clean W(100), one impact of a neutral 15 eV He atom, incident along the normal, on a line that passes 0.35 Å from W 1.5 Å below the top and 1.87 Å from W 3.1 Å below the top, slab at 0 K, depths below the host's highest atom, negative above it by r2SCAN molecular dynamics (remark: one trajectory, not a mean) => kinetic energy of the substrate at t = 0.5 fs 0.00 eV, kinetic energy of the substrate at t = 2.9 fs 0.00 eV, kinetic energy of the substrate at t = 5.4 fs 0.00 eV, kinetic energy of the substrate at t = 7.9 fs 0.00 eV, kinetic energy of the substrate at t = 10.6 fs 0.01 eV, kinetic energy of the substrate at t = 14.2 fs 0.22 eV
amorphous In-Ga-Zn oxide (In:Ga:Zn = 1:1:4), Zn atom (bonded to 6 O at 2.03 to 2.44 Å), defect-free, quenched sample 3 by LAK on r2SCAN geometries (remark: such values missed their lab check; a learned potential made the glass) => ⁶⁷Zn NQCC (C_Q) 14.9 MHz
uncoated TiN(100) substrate, ordered monolayer of the carboxylic acid C3H6O2 (R-COOH → RCOO* + ½ H2, R = ethyl), packing density 4.48 molecules/nm², 2 per supercell by BEEF-vdW on rev-vdW-DF2 geometries (remark: this kind of calculation missed its lab check; such changes were mostly too negative) => coating-induced work function change 0.26 eV
MgNi$_{6}$Si$_{6}$ in P6/mmm, #191, r2SCAN lattice parameters and atomic positions by r2SCAN + Boltzmann transport with a constant relaxation time (remark: this method missed its lab check on Hall coefficients for a constant mean free path; a component's sign depends on the scattering that is assumed; so anisotropic that a polycrystal's value can lie far from the mean) => ordinary low-field Hall coefficient R$_{H}$ for B ∥ a at 295 K (negative for electrons) -1.49 ×10⁻¹⁰ m³/C, R$_{H}$ (ordinary, B → 0, B ∥ c, T = 295 K, negative if electron-like) 1.81 ×10⁻¹⁰ m³/C, 295 K ordinary Hall coeff. (low field, avg. over directions, − for electrons, + for holes) -0.389 ×10⁻¹⁰ m³/C
SiC in F-43m, #216, sodium interstitial at an intrinsic-type stacking fault with (111) fault plane, net charge +1 e by PBEsol on rescaled r2SCAN geometries (VASP) (remark: not checked against measurements; uncertain by about 0.01 eV from the potential step across the fault) => minimum segregation energy over sites in the planar fault, for the side of the polar fault on which the defect has the lower energy, negative if bound to the fault -1.249 eV
C in Fd-3m, Mn on C's site, charge -1 by PBEsol (remark: from a small supercell, whose images affect the defect strongly) => radial distance R of the 4 nearest C atoms from Mn 1.74 Å, Mn–C stretching force constant for the 4 nearest C neighbors 27.7 eV/Å²
0.5 ML O(3-fold hollow)/Mo(110)-(2×1), Cl atom (bonded to Mo; one of 2 alike) of intact adsorbed MoO2Cl2, at a coverage of 0.89/nm² by r2SCAN on r2SCAN+rVV10 geometries (remark: partly dissociated, with a bond stretched by over 18%) => Bader effective charge of chlorine in the ground state -0.46 e, Cl Bader charge (core-hole state, incl. hole charge) 0.06 e, Bader electrons gained by the adsorbate upon core-hole creation (overestimates the charge transfer) 0.72, highest minus lowest initial-state Cl 2p3/2 core-level shift (CLS) among like atoms 0.12 eV
cubic In$_{2}$O$_{3}$, Mg–vacancy complex (Mg$_\text{In}$–Vac$_\text{In}$), charge -1, spin 1/2, on the In site with 6 O at a mean 2.18 Å and the In site with 6 O at a mean 2.19 Å, about C1 symmetry, nucleus: In with 6 O at 2.11 to 2.47 Å, 2.47 Å from the atom with the most spin by DD-PBE0 on HSE06 geometries (remark: the isotropic part lacks core polarization) => ¹¹⁵In isotropic hyperfine constant -36.2 MHz, b(¹¹⁵In) (A∥ = a + 2b) -0.43 MHz
a-Si$_{3}$N$_{4}$ slab terminated by NH$_{2}$ (4.3 nm⁻²) and NH (4.3 nm⁻²), MoCl5 adsorbed on a full inhibitor layer of HCOOH (bound by HCOOH + NH2* → CHO2* + NH3; 4.3 per nm²), less one molecule per cell,, surface cell area 1.16 nm² by r2SCAN+rVV10 (remark: one patch of a glass that a learned potential made; the slab has a lower form) => closest Cl···H contact, Cl of the molecule to H of the surface 2.50 Å, d(Mo_mol···O_inh), shortest 2.18 Å, z-position of the precursor Mo relative to the top heavy atom of the undisturbed layer 1.2 Å, Bader net charge of the adsorbate -0.11 e
gaseous GeMe3(acac)⁻, doublet, anion of: (acetylacetonato)trimethylgermane by ωB97X-D3(BJ) (remark: the ion is at best metastable) => narrowest C–Ge–O angle 82 deg, largest C–Ge–O bond angle 175 deg, O–Ge–O angle 87 deg
reduced-density amorphous InGaZnO$_{4}$ (ρ = 5.53 g cm⁻³), Ga atom (bonded to 4 O; 3.10 Å from the defect) at an O vacancy holding one H (charge -1; as H on metal; the missing O was bonded to 1 In, 1 Ga and 1 Zn; nearest metals Ga at 1.8 Å, Zn at 1.9 Å, In at 2.6 Å, Ga at 2.8 Å and Ga at 3.4 Å) by LAK on r2SCAN geometries (remark: such values missed their lab check; a learned potential made the glass; metals trap two of the electrons, and in HSE06 such forms are almost never as stable as charge +1) => NQCC C_Q for Ga-71 10.3 MHz
HfSi$_{2}$ in Cmcm, #63, antisite–interstitial pair (Hf_Si + Si_i), most stable configuration found by RPBE + dilute-defect thermodynamics (remark: not checked against measurements) => effective formation energy at 300 °C in the stoichiometric crystal 5.83 eV, apparent activation energy of defect formation at 300 °C for a 0.2 at.% Hf excess 4.69 eV, apparent activation energy of defect formation at 300 °C for a 0.2 at.% Si excess 6.39 eV
Si(111), with one H on each top Si atom, after adsorbing 3.5 HCl per nm², 1.15 nm² cell by r2SCAN+rVV10 (remark: a rebuilt layer, which a real surface needn't reach; from a provisional projection) => mean Cl-Si ICOHP for added Cl bonded to 1 Si -7.15 eV, mean BO(Cl–Si) by ICOBI, added Cl bonded to 1 Si 0.88
O vacancy in amorphous In–Ga–Zn–O with a cation ratio In:Ga:Zn of 5:1:3, sample mean by HSE06 (relaxed in HSE06) + transition-state theory with r2SCAN prefactors (remark: a learned potential made the glass; not checked against measurements) => log10 of the defect diffusion coefficient in cm²/s for charge state +2 at 100 °C -20.2, log10 of the defect diffusion coefficient in cm²/s for charge state +2 at 200 °C -16.2, log10 of the defect diffusion coefficient in cm²/s for charge state +2 at 300 °C -13.6, log10 of the defect diffusion coefficient in cm²/s for charge state +2 at 400 °C -11.8
IrF$_{6}$* + Si* → IrF$_{5}$* + SiF* on Ir(111) (7.8 Si/nm² precoverage), supercell area of 1.03 nm² by r2SCAN+rVV10//rev-vdW-DF2 (remark: the same calculation in rev-vdW-DF2 missed its lab check on clean surfaces' barriers; only an estimate, as no saddle converged; it binds differently on the clean surface; the top lies below the separated reactants or products) => change in transition-state energy from the clean surface, with both energies relative to the gas -2.80 eV
AlN, substitutional O on the N site, charge 0, spin 1/2, about Cs symmetry, nucleus: Al with 1 O at 1.85 Å and 3 N at 1.86 to 1.89 Å, 3.21 Å from the atom with the most spin by PBEsol on HSE06 geometries (remark: this charge is never the stable one) => e²qQ/h of ²⁷Al 8.49 MHz, Voronoi spin population of the atom 0.013 electrons
Ru in P6$_{3}$/mmc, #194, hop of a single Mo impurity into an adjacent Ru vacancy, jump vector (1, 1, 0) in fractional coordinates, jump length 2.7 Å by PBEsol + a wind-force scattering model (remark: the same calculation in r2SCAN missed its lab check; its sign is often wrong in transition metals) => wind effective valence times resistivity, K, with the current parallel to the atomic jump (negative sign for a wind force along the electron flow) 156 μΩ-cm
InAs (F-43m) with Si on 3.7% of the In sites (6.6×10²⁰ cm⁻³), periodic array of neutral dopants, at the undoped r2SCAN+rVV10 lattice, no spin-orbit coupling by r2SCAN (remark: the same calculation in HSE06 missed its lab check) => optical bandgap increase with E$_{F}$ raised rigidly in the undoped host bands to give the same electron count 1.449 eV, electron effective mass from the plasma frequency (undoped host, rigid bands, same n) 0.239 m0, unscreened intraband plasma energy ħω_p of the dopant-free host with the Fermi level rigidly shifted to the same electron density 1.95 eV
gas-phase bond fission of C$_{2}$H$_{5}$Br yielding CH$_{2}$BrCH$_{2}$ + H, parent molecule: bromoethane by B2GP-PLYP-D3(BJ)//ωB97X-D3(BJ) (remark: not checked against measurements) => bond dissociation energy D_0 4.13 eV
O vacancy with added S near the amorphous SiO$_{2}$/amorphous InGaZnO$_{4}$ interface (model 2), distance from interface 1 into the amorphous SiO$_{2}$: 0.4 Å by TASK (remark: one site in one model; one charge is only metastable; includes a wider rearrangement of the stack; the same calculation in HSE06 missed its lab check) => thermodynamic transition level ε(+1/0) relative to the valence band maximum of amorphous InGaZnO$_{4}$ -0.16 eV
reaction LaOF(g) + e⁻ → LaO⁺(g) + F⁻(g) + e⁻ by ωB97M-V//ωB97X-D3(BJ) (remark: not checked against measurements) => thermochemical threshold at 0 K 7.98 eV
silanol-terminated SiO$_{2}$ (α-cristobalite, (101) face) with 4.9 single ≡Si–OH sites per nm², N atom (in C10H24MoN3; bonded to 2 C and Mo) of the adsorbed product of the step O-H* + Mo(NtBu)2(NMe2)2 → O-Mo(NtBu)2(NMe2)* + HNMe2, at a coverage of 0.61/nm² by PBEsol ΔSCF on r2SCAN+rVV10 geometries (remark: its lab check passed, but had no case like this; the product may have lower forms) => N 1s BE (vs. E$_{vac}$ of the adsorbate-free surface, one-point calibration to experiment) 404.11 eV
Cu$_{2}$O(100) slab with 5.6 bridge-bonded OH per nm² (native Cu oxide model), reaction [C2H5O]* + Hf(NMe2)4 → NMe2* + [C2H5O]Hf(NMe2)3 (Hf(NMe2)4 = tetrakis(dimethylamido)hafnium) at a full inhibitor layer of ethanol (bound by EtOH + OH* → C2H5O* + H2O; 5.6 per nm²), surface cell area 1.43 nm² by HSE06-D3(BJ)//r2SCAN+rVV10 (remark: not checked against measurements) => reaction energy from the separated reactants to the separated products 0.58 eV
PSG with a 1:8 P:Si atomic ratio (modeled as Si$_{32}$P$_{4}$O$_{74}$), reaction P-O + NH3 → P-NH2 + H-O of one molecule with one P-O bond, at one 1.58 Å bond selected for low product energy, attacked P coordinated by 4 O, leaving O by 1 P and 1 Si, P–O–Si angle 147° by PBE0-D3(BJ) on r2SCAN+rVV10 geometries (remark: barely checked against measurements; the glass is a bond-switching model; other bonds change too; probably about 0.2 eV too low, to judge by coupled cluster on molecules; the highest of 2 saddles; the H passes by way of another atom; includes the molecule's move from another atom, where it may react more easily; a higher saddle may lie on the way) => barrier height from the molecule's lowest-energy configuration adjacent to the bond 1.66 eV
amorphous HfO$_{2}$ with 6.7 OH per 100 Å² of surface, tetrakis(tert-butoxo)hafnium adsorbed on a full inhibitor layer of acetylacetone (enol) (bound by Hacac + OH* → C5H7O2* + H2O; 3.3 per nm²), less one molecule per cell,, surface cell area 1.19 nm² by HSE06-D3(BJ)//r2SCAN+rVV10 (remark: not checked against measurements; crowded by its periodic images; one patch of a glass that a learned potential made) => energy of molecular adsorption, with negative values meaning bound -0.97 eV
aqueous [In(H2P2O7)(H2O)5]⁺, octahedral, singlet, ligand bound by 1 phosphoryl O, protonated at phosphoryl O ×2; ligand, in any protonation state: pyrophosphate by B3LYP-D4/C-PCM with 12 explicit outer waters => mean coordination bond length ⟨In–O(phosphoryl)⟩ 2.108 Å, average indium–water bond length 2.204 Å, count of donated hydrogen bonds to outer-sphere water 10, number of hydrogen bonds accepted from outer-sphere water molecules 7
the gas-phase reaction TaCl5 + SiH4 → TaHCl4 + SiH3Cl by CCSD(T)//PBE0-D3(BJ) (remark: not checked against measurements) => enthalpy of reaction at 298 K 36.4 kJ mol⁻¹
Sn(NH$_{3}$)$_{4}$²⁺ (aq), distorted seesaw, singlet by ωB97M-V/SMD//B3LYP-D4 with no outer waters => HOMO energy level (E$_{HOMO}$) -9.264 eV, LUMO eigenvalue (state may have diffuse character) 0.669 eV, implicit solvation energy -862.9 kJ mol⁻¹, dipole moment in the center-of-mass frame 8.30 D
HfF4(100), top Hf atom (originally bonded to 6 F) carrying 1 py (py = pyridine), 1.52 nm² cell by r2SCAN+rVV10 => net Bader charge on the Hf atom 2.90 e, total net charge on the ligands (Bader) 0.17 e, outward displacement Δz of the hafnium atom 0.07 Å, bond length from the Hf atom to its nearest bonded surface atom 2.06 Å, remaining back-bond count of the Hf atom to the surface 5
monatomic iodine adsorbed on the (110) facet of gamma-phase TiAl terminated by aluminum atoms by r2SCAN+rVV10//rev-vdW-DF2 (remark: the same calculation in rev-vdW-DF2 missed its lab check; the slab's lower magnetic state isn't used) => E$_{ads}$ (negative if bound) -2.60 eV, E$_{form}$ using HI gas and H$_{2}$ gas as references -1.51 eV
amorphous SiO$_{2}$ containing one OH for every six silicon atoms (simulated as Si$_{36}$O$_{75}$H$_{6}$), reaction Si-OH + HCl → Si-Cl + H2O of one molecule with one Si-OH bond, scissile bond 1.62 Å, one site picked for a low-lying TS, Si reaction center bound to 4 O, departing O bound to 1 H and 1 Si at 118° from the scissile bond by r2SCAN+rVV10 (remark: the glass is a bond-switching model) => zero-point energy correction to the pre-reaction complex energy (relative to the free gas and the empty glass) 0.06 eV, zero-point vibrational energy correction to ΔE$_{rxn}$ (from the separated molecule and glass, by-product taken out to the gas phase) 0.05 eV
gaseous C6F14, name: perfluorohexane by binary-encounter-Bethe (BEB) theory on Hartree-Fock orbitals with an ωB97M-V threshold (remark: not checked against measurements; its ionization threshold is unsure) => 15 eV total electron ionisation (EI) cross-section 0.119 Å², 20 eV total electron ionisation (EI) cross-section 0.726 Å², 30 eV total electron ionisation (EI) cross-section 5.85 Å², 50 eV total electron ionisation (EI) cross-section 13.4 Å², 70 eV total electron ionisation (EI) cross-section 17.2 Å², 100 eV total electron ionisation (EI) cross-section 19.4 Å²